Q: What does r2SCAN give for YNi₆Sn₆ in Immm, orthorhombic?
A: The average Bader charge of Y is 1.54 e, the average Bader charge of Ni is -0.31 e and the average Bader charge of Sn is 0.05 e.

Task: estimate the HSE06 result for CuSe₆F₂ in P1̄, triclinic.
Answer: computed band gap 1.56 eV

Q: What does r2SCAN give for LaY₂P₃ in P3̄m1, trigonal (remark: metallic, and in good metals electrons carry most of the heat)?
A: The K/μ is 1.49, the longitudinal acoustic velocity is 5.89 km/s, the shear wave velocity is 3.51 km/s, the mean acoustic wave velocity is 3.89 km/s, the θ_Debye is 398 K and the minimum phonon thermal conductivity is 0.85 W/(m·K).

Q: What does r²SCAN+rVV10 give for C₇H₉CuIN in C2/c, monoclinic?
A: The CBM effective mass is 2.60 m0.

Task: estimate the r2SCAN result for TiMnGaC in P3̄m1, trigonal.
Answer: computed band gap 0.00 eV

Q: What does r2SCAN give for Y8RuAg2 in C2/m?
A: The d_NN(Y–Ru) is 2.86 Å and the d_NN(Y–Ag) is 2.87 Å.

Q: What does r²SCAN+rVV10 give for Ta10SeS3 in P4mm?
A: The D(E_F) is 0.46 per eV per atom.

Q: What does r²SCAN+rVV10 give for Ba(OH)₂·3H₂O in Pnma, orthorhombic?
A: The c-axis hole effective mass is 7.7 m0, the hole eff. mass (b direction) is 9.8 m0 and the effective mass of holes in the a direction is 14 m0.

Task: estimate the r2SCAN result for RuPd₄Pt₁₅ in P4/mmm, tetragonal.
Answer: Ru 4d partial density of states at the Fermi level per eV per Ru atom 1.36, Pd 4d partial density of states at the Fermi level per eV per Pd atom 1.66 and Pt 5d partial density of states at the Fermi level per eV per Pt atom 1.55

Task: estimate the r2SCAN result for MgPd₅Zn₄ in P4/mmm, tetragonal.
Answer: computed band gap 0.00 eV

Task: estimate the r²SCAN+rVV10 result for Tl₃TaSe₃S in R3m, rhombohedral.
Answer: formation energy -0.71 eV per atom

Q: What does r2SCAN give for Sr₃Ag₇Al₂ in R3̄m, rhombohedral?
A: The D(E_F) is 0.47 per eV per atom.

Q: What does r²SCAN+U give for Cs₂CeFe₂O₆ in R3̄m, rhombohedral?
A: The EFG V_zz (O) is -2.81 ×10²¹ V/m², the asymmetry parameter η of the O EFG tensor is 0.29, the absolute value of eQV_zz/h at the oxygen nucleus is 1.74 MHz and the frequency of the uppermost O NQR line is 0.513 MHz.

Q: What does r2SCAN give for Mg2HfZrRh4 in P4/mmm?
A: The bandgap calculated with spin–orbit coupling (SOC) is 0.00 eV.

Task: estimate the r²SCAN+rVV10 result for C₁₂H₂AgBr₂N₄ in P1̄, triclinic.
Answer: hole effective mass at 10° from the c* axis 1.2 m0, hole effective mass at 11° from the normal to the ac plane 2.2 m0 and hole effective mass at 6° from the a axis 6.5 m0

Task: estimate the r2SCAN result for MnAmOTe₂ in C2/m, monoclinic.
Answer: K_0 58 GPa